- asymmetric 21.8° grain boundary (1 -5 3)/(1 -17 5) (Σ21) in bcc W: PBEsol (remark: not checked against measurements) interfacial energy of the grain boundary 2.65 J m-2
- aqueous half-reaction [MoOF2(OH)3]²⁻ + H⁺ + e⁻ ⇌ [MoF2(OH)4]²⁻: PBE0-D3(BJ)/SMD//B3LYP-D4 with no outer waters (remark: the same calculation in ωB97M-V/SMD missed its lab check; the method's mean absolute error on like measurements is 0.38 V) E° vs SHE -0.38 V
- amorphous In-Ga-Zn oxide (In:Ga:Zn = 5:1:6), O atom (bonded to 2 In and 2 Zn; 2.30 Å from the defect) at an O vacancy holding one H (charge -1; as H on metal; the missing O was bonded to 2 In and 2 Zn; nearest metals In at 1.6 Å, In at 1.9 Å, In at 2.5 Å, Zn at 2.5 Å and Zn at 2.8 Å): HSE06 on r2SCAN geometries (remark: such values missed their lab check; a learned potential made the glass; it may ionize in a larger cell; metals trap two of the electrons, and in HSE06 such forms are almost never as stable as charge +1; includes a lasting rearrangement of the glass) C_Q(¹⁷O) 3.30 MHz
- t-HfO₂ (P42/nmc) with 3.12% N on the anion sites and 1.56% compensating O vacancies (per O site), lattice-matched to the (111) plane of the polar phase at -2% biaxial strain, in its own lowest-energy orientation, Hf₃₂O₆₁N₂ supercell: r2SCAN+rVV10 (remark: the tetragonal cell is distorted, and is tetragonal only on average) ECN of Hf 6.5, mean interatomic distance from Hf to its bonded neighbors 2.129 Å, ECN of O 3.3, mean interatomic distance from O to its bonded neighbors 2.130 Å, ECN of N 3.8, mean interatomic distance from N to its bonded neighbors 2.144 Å
- bixbyite In₂O₃ (Ia3̄), manganese on the indium site, charge 0, spin 2, on the In site with 6 O at a mean 2.19 Å, about C2 symmetry, nucleus: In with 6 O at 2.14 to 2.25 Å, 3.39 Å from the atom with the most spin, mean of 2 alike: DD-PBE0 on HSE06 geometries NQCC of ¹¹⁵In -132 MHz, Voronoi atomic spin population ρ 0.002 electrons
- *HCO → *CH + *O on the Ni/Si-terminated NiSi(111) facet: r2SCAN+rVV10//rev-vdW-DF2 (remark: not checked against measurements) reaction energy E_rxn, non-interacting separate adsorbates -1.09 eV
- adatom of H on free-standing monolayer WSe2 (2H) under 4% biaxial tension: HSE06 (remark: the same atoms are lower as another defect; such sites, shapes and spins missed their lab check) height of hydrogen above the surface atomic plane of the 2D layer (charge state 0) 0.18 Å, Bader charge of H for the defect in charge state 0 -0.12 e, total spin magnetization for charge state -1 0.0 μB, nearest-neighbour H–W distance in charge state -1 1.67 Å, height of hydrogen above the surface atomic plane of the 2D layer (charge state -1) 0.22 Å, Bader charge of H for the defect in charge state -1 -0.14 e
- non-crystalline SiO₂ with 4.1 surface OH groups per square nanometer, reaction C5H9O2* + H* → tBuCOOH at a full inhibitor layer of pivalic acid (bound by tBuCOOH + OH* → C5H9O2* + H2O; 2.8 per nm²), 1.45 nm² supercell: optB88-vdW//r2SCAN+rVV10 (remark: r2SCAN+rVV10 missed its lab check on layers' densities and losses; one patch of a glass that a learned potential made; the slab has a lower form) energy change of reaction, with the products still adsorbed 1.01 eV, E_rxn, separated final state 2.00 eV, E_des of the gaseous product 0.99 eV
- zinc blende AlN with Cr on 50% of the cation sites, stress-free, one quasi-random Al24Cr24N48 cell: LDA (remark: not checked against measurements; an electronic state is unsure) cell length a 4.333 Å
- non-crystalline InGaZnO₄ carrying 6.9 OH per nm² of surface, surface O atom (bonded to Ga, and to Zr of the adsorbate; 0.5 Å below the adsorbate-free surface's top heavy atom) beside the adsorbed product of the step O-Zr(NEtMe)3* + H2O → O-Zr(NEtMe)2(OH)* + HNEtMe (earlier: Zr(NEtMe)4 binds at O-H and loses NEtMe as HNEtMe), surface concentration Γ = 0.86 nm⁻²: r2SCAN ΔSCF on r2SCAN+rVV10 geometries (remark: its lab check passed, but had no case like this; one small patch, and a learned potential made the glass; the surface is metastable, as it has a lower form; the product may have lower forms) O 1s core-level binding energy (CLBE, from the surface's pre-adsorption vacuum level, aligned to one measured peak) 534.74 eV, O 1s BE shift from the substrate signal 0.19 eV, ΔBE_initial(O 1s) vs. substrate peak -0.13 eV, screening component of the substrate-referenced oxygen 1s binding-energy shift 0.32 eV
- Ru (P6₃/mmc), freestanding 1.17 nm thick membrane with (101̄0) surface orientation, made, 10 atomic planes, both surfaces ending in Ru 0.78 Å above the adjacent plane as cut: PBEsol on rescaled r2SCAN geometries (remark: functionals differ widely on its moments) maximum magnetic moment per atomic site 0.17 μB, minimum local magnetic moment (negative if antiparallel to the largest) 0.01 μB, net total of the atom-resolved magnetic moments (10-atom cell) 0.46 μB
- amorphous indium gallium zinc oxide with an atomic ratio of In:Ga:Zn = 2:1:1, Ga atom (neighbours O at 1.83, 1.87 and 1.95 Å; H at 1.53 Å; nearest metal Zn at 2.78 Å; 1.53 Å from the defect) at an O vacancy holding one H (charge -1; as H on metal; the missing O was bonded to 1 Ga and 2 Zn; nearest metals Zn at 1.6 Å, Ga at 1.6 Å, Zn at 2.2 Å, Zn at 2.6 Å and In at 3.3 Å): r2SCAN ΔSCF (remark: not checked against measurements; a learned potential made the glass; the structure isn't a minimum in HSE06; it may ionize in a larger cell; metals trap two of the electrons, and in HSE06 such forms are almost never as stable as charge +1; without the cell's charged background, about 0.2 eV higher per unit of positive charge) Ga 2p binding energy relative to the average for gallium in the defect-free film 0.22 eV
- glassy ZrO₂, reaction Zr-O + H2O → Zr-OH + H-O of one molecule with one Zr-O bond, representative scissile bond of 2.05 Å, attacked Zr center 7-fold coordinated by O, departing O 3-fold by Zr, angled 98° and 140° from that bond: transition-state theory on r2SCAN+rVV10 (remark: not checked against measurements; a learned potential made the glass; other bonds change too; the search is unsure in glasses with a metal; the attacked bond doesn't fully break; no tunnelling or back reaction) log10(k/s⁻¹) at 400 °C, with the molecule already next to the bond 12.4, log10(r/s⁻¹) for the per-bond rate r at 400 °C and an equilibrium gas pressure of 1 bar -8.0, log10(k/s⁻¹) at 900 °C, with the molecule already next to the bond 12.8, log10(r/s⁻¹) for the per-bond rate r at 900 °C and an equilibrium gas pressure of 1 bar -2.8
- the reaction Mo(CH2CCH2)Cp(CO)2* → MoCp(CO)2* + CH2CCH2* on Mo(111): harmonic transition-state theory on r2SCAN+rVV10//rev-vdW-DF2 (remark: the same calculation in rev-vdW-DF2 missed its lab check on barriers) base-10 logarithm of the forward reaction rate constant in s⁻¹ at 200 °C 6.5, base-10 logarithm of the forward reaction rate constant in s⁻¹ at 300 °C 7.7, base-10 logarithm of the forward reaction rate constant in s⁻¹ at 400 °C 8.5, log10 of the reverse rate constant in s⁻¹ at 300 °C, per site at unit coverages 3.9
- Rh (Fm3̄m), boron interstitial at the 60-degree dislocation with a 1/2⟨110⟩ Burgers vector, slip vector 1/2⟨110⟩ on (111), line sense along ⟨110⟩, one defect per 8.0 Å of dislocation length: PBEsol B nearest-neighbour distance at the dislocation core 2.02 Å, Löwdin charge on B at the dislocation core -0.69 e, lowest-energy site to core center distance 4.9 Å, excess Voronoi cell volume at its preferred segregation site in the solute-free core 5.6 %
- diamond-cubic Ge (Fd3̄m), complex formed by phosphorus on a lattice site and oxygen at an interstitial site, at the measured lattice, charge +1, atom: Ge with 1 O at 1.84 Å and 3 Ge at 2.42 to 2.43 Å, 1.8 Å from the defect: HSE06 ΔSCF on r2SCAN geometries (remark: such values missed their lab check; one k-point can split like atoms by about 0.3 eV; it made Ge-O's shifts about four times too small) ΔE_B(Ge 2p) relative to the perfect crystal 0.77 eV
- gas-phase dissociative electron attachment e⁻ + Mo(NtBu)2(OH)2 → Mo(NtBu)2(OH) + OH⁻: B2GP-PLYP-D3(BJ)//ωB97X-D3(BJ) (remark: not checked against measurements) thermodynamic threshold energy at 0 K 2.84 eV
- amorphous In-Ga-Zn oxide (In:Ga:Zn = 1:3:2), O atom (bonded to 2 Ga and 2 Zn; 3.96 Å from the defect) at an O vacancy holding one H (charge -1; as H on metal; the missing O was bonded to 1 In, 1 Ga and 2 Zn; nearest metals Zn at 1.4 Å, Ga at 1.6 Å, Zn at 2.3 Å, In at 2.4 Å and Ga at 3.4 Å): HSE06 on r2SCAN geometries (remark: such values missed their lab check; a learned potential made the glass; it may ionize in a larger cell; metals trap two of the electrons, and in HSE06 such forms are almost never as stable as charge +1) C_Q(¹⁷O) 1.28 MHz
- the aqueous cleavage of the Si-Si bond of SiH2-SiH2 in the ring SiH2(SiH2)3 (a cluster model of amorphous silicon) by HF2⁻, 3 further explicit waters, etchant at 1 mol/L, associative path: ωB97M-V/C-PCM//B3LYP-D4 (remark: this method missed its lab check) Gibbs energy of activation at 25 °C taken as the largest increase from the reactants or any preceding minimum 55.9 kJ/mol, log10 of the Eyring rate constant per bond (s⁻¹) at 25 °C and 1 M etchant 3.0
- tungsten nitride W₂N (I4₁/amd), randomly distributed H_N substitutional defects, c = 6.2/100 per lattice site, or 19% relative to N sites only, static ions, directional average: r2SCAN + Kubo-Greenwood on PBEsol geometries (remark: not checked against measurements) residual electrical resistivity 57.3 uOhm cm, specific residual resistivity of the defects ρ_0/c 9.2 μΩ cm per % of sites
- the gas-phase dissociative ionization e⁻ + SiBr(NMe2)3 → Si(NMe2)3⁺ + Br + 2 e⁻: ωB97M-V//ωB97X-D3(BJ) (remark: not checked against measurements) thermodynamic threshold energy at 0 K 9.19 eV
- appearance of Cl⁺ from gaseous BCl(NH₂) under electron impact (co-products: B(NH₂) + 2 e⁻): ωB97M-V//ωB97X-D3(BJ) (remark: not checked against measurements) thermodynamic threshold energy at 0 K 16.61 eV
- aminated (001) monoclinic HfO₂ covered by 3.8 bridging NH₂ and 3.8 bridging OH per square nanometre, etch step *Hf + *NH2 + HCl(g) + H2O(g) → *Hf-Cl + H2O(g) + NH3(g) (HCl turning NH2 into NH3, with H2O as the proton's relay), 1.06 nm² surface cell: r2SCAN+rVV10 (remark: the surface is metastable, as it has a lower form) N-Hf distance at the transition state, a bond that the reaction breaks, longer of two 2.38 Å, lower limit of the imaginary vibrational frequency at the transition state 56 1/cm
- ZnMe2 adsorbed on Si0.5Ge0.5(100)-(2×1), with one H on each dimer atom, coverage 0.82 per nm², reacted: split into ZnCH3 (on Ge) and CH3 (on Si), 1 Zn-C bond opened: r2SCAN+rVV10 (remark: not checked against measurements; one random arrangement of the alloy; other products may be lower) adsorption energy with surface reaction, referenced to the gas-phase molecule (exothermic negative) -0.78 eV
- reaction H2* + I* → HI* + H* on Al-terminated θ-CuAl2(001): harmonic transition-state theory on r2SCAN+rVV10//rev-vdW-DF2 (remark: the same calculation in rev-vdW-DF2 missed its lab check on barriers; only an estimate, as no saddle converged) log10 of the forward rate coefficient in s⁻¹ per surface site at 200 °C, for unit coverages of the reactants -5.8, log10 of the forward rate coefficient in s⁻¹ per surface site at 300 °C, for unit coverages of the reactants -3.0, log10 of the forward rate coefficient in s⁻¹ per surface site at 400 °C, for unit coverages of the reactants -1.1, log10 of the reverse rate constant in s⁻¹ at 300 °C, per site at unit coverages 12.9
- loss of F from Al(N(CH₃)₂)3F* to form Al(N(CH₃)₂)3* + F* on the IrAl(110) facet with a mixed aluminum–iridium top layer: RPBE//rev-vdW-DF2 forward activation barrier from the adsorbed reactant 0.69 eV
- gaseous TiCl3(OSiH3), name: trichloro(siloxo)titanium: CCSD(T)//ωB97X-D3(BJ) (remark: not checked against measurements) vertical ionization energy 11.43 eV, VEA 1.65 eV
- Si₂N₂O (Cmc2₁), boron on the silicon site, charge +1, spin 1, about C1 symmetry, nucleus: O with 2 Si at 1.61 to 1.65 Å, 2.68 Å from the atom with the most spin: DD-PBE0 on HSE06 geometries ¹⁷O hyperfine coupling (A_xx + A_yy + A_zz)/3 -6.44 MHz, b(¹⁷O) in A∥ = a + 2b -2.06 MHz, ¹⁷O nuclear quadrupole coupling e²Qq/h -5.41 MHz, Voronoi atomic spin population ρ 0.022 electrons
- Pt₂Al₃ intermetallic (P3̄m1), chemical (antisite) disorder, long-range order parameter S = 0.75, with 1 fully ordered and 0 fully disordered: PBEsol minimum Pt–Pt nearest-neighbor distance 2.62 Å, minimum interatomic distance r_min for Pt-Al pairs 2.35 Å, minimum Al–Al nearest-neighbor distance 2.56 Å
- SrAu₅ intermetallic (P6/mmm), relaxed using the r2SCAN functional: r2SCAN+SOC + Boltzmann transport with a constant relaxation time (remark: the same calculation in r2SCAN missed its lab check on Hall coefficients for a constant mean free path) ordinary low-field Hall coefficient R_H for B ∥ a at 295 K (negative for electrons) -0.407 ×10⁻¹⁰ m³/C, low-field ordinary R_H (295 K, H ∥ c) -3.54 ×10⁻¹⁰ m³/C, ordinary R_H at 295 K (low-field limit, directional average, negative if electron-like) -1.45 ×10⁻¹⁰ m³/C
- HfAl (Cmcm), off-center C on Al's site: RPBE + defect scattering theory (remark: not checked against measurements) direction-averaged residual resistivity per atomic percent in the dilute limit 45.8 μΩ cm per at.%
- gas-phase ion-pair formation e⁻ + AlH2Me → AlH2⁺ + CH3⁻ + e⁻: CCSD(T)//ωB97X-D3(BJ) (remark: not checked against measurements) thermodynamic threshold energy at 0 K 10.54 eV